DFT results

| Formula | Symmetry | System | Theory | Remark | Result |
|---|---|---|---|---|---|
| MgVRh4Ga2 | P4/mmm | - | DFT-PBEsol | - | magnetic moment per atom 0.09 μB per atom |
| Fe3 Pt1 | P4/mmm | - | SCAN | doubtful: it includes the strain energy of another functional's geometry | formation energy -0.24 eV per atom |
| Co1 Fe1 Ni5 Pd4 | Cm | (001) in-plane biaxial strain of +1.5% | hybrid DFT (HSE06) | - | magnetic moment per atom 1.00 μB per atom |
| H6 Pd1 Rb2 | Fm-3m | - | PBEsol+DMFT | - | calculated energy band gap 3.46 eV |
| Fe5Co6In | Immm | -1.6% biaxial strain in the (001) plane | DFT-PBEsol | - | d_max from Fe to its first coordination shell 2.836 Å; out-of-plane strain ε⊥ for the (001) orientation 1.187 % |
| ordered Hf3Sn0.5Si0.5 | Pm-3 | - | DFT-PBEsol | - | atomic volume 20.0 Å3/atom |
| Al1 Cu1 Mn1 Pt1 | F-43m | parallel spins | DFT (LDA) | - | magnetic moment per atom 0.86 μB per atom |
| Mn7Sn | I4/mmm | - | DFT (r2SCAN) | not the ground state; doubtful | bulk modulus B 66 GPa |